With GGA-PBEsol, we obtain for rhombohedral Ge2Si7C [R3m] a mean density of states in a window of roughly ±0.2 eV centred on E_F of 0.096 states/eV per atom. Calculations on monoclinic Ti3NiAg2Al15 [Cm] with HSE yield a mean density of states in a window of roughly ±0.4 eV centred on E_F of 0.353 states/eV per atom and an alloy formation enthalpy from the R3m parent compounds TiNiAl5 and TiAgAl5 of 12.76 meV/atom. Calculations on a neutral vacancy on the Si sublattice in tetragonal CaPd2GeSi [P4/nmm] (40 atoms per supercell) with GGA-PBEsol yield a mean density of states in a window of roughly ±0.4 eV centred on E_F of 0.477 states/eV per atom. Calculations on Sn2Ge6SeS3Te4 [Pm] with GGA-PBEsol (remark: doubtful: the gap is so narrow that the bands may be inverted) yield a harmonic average of the effective mass of holes over crystal directions of 0.146 mₑ.